DFT results

r2SCAN+D3(BJ) run on Pt2Ta2ZrSe10 (P3m1, no. 156), neutral copper in an interstitial position (Cu_i), 45-atom supercell finished: maximum change in position of a host atom = 0.529 angstrom
GGA-PBEsol run on AgHgF6 (P-1), neutral Hg interstitial, 32-atom cell finished: maximum change in position of a host atom = 0.752 angstrom
r²SCAN run on Zn8Co4Hf (C2/m, no. 12), neutral hydrogen in an interstitial position (H_i), 26-atom supercell finished: maximum change in position of a host atom = 0.125 angstrom
r²SCAN run on Sr6AuN (C2/m), neutral Sr interstitial, 32-atom cell finished: maximum change in position of a host atom = 3.552 angstrom
r²SCAN run on Zn3HgCd3S7 (R3m, no. 160), neutral fluorine in an interstitial position (F_i), 42-atom supercell finished: maximum change in position of a host atom = 0.232 angstrom
r²SCAN run on CaLa4Te5 (I4/m), neutral N interstitial, 30-atom cell finished: maximum change in position of a host atom = 0.410 angstrom
r²SCAN run on CaBa5 (P4/mmm, no. 123), neutral calcium interstitial (Ca_i), 24-atom supercell finished: maximum change in position of a host atom = 1.716 angstrom
HSE run on BiCsO2 (C2/c, no. 15), neutral copper in an interstitial position (Cu_i), 32-atom supercell finished: maximum change in position of a host atom = 1.171 angstrom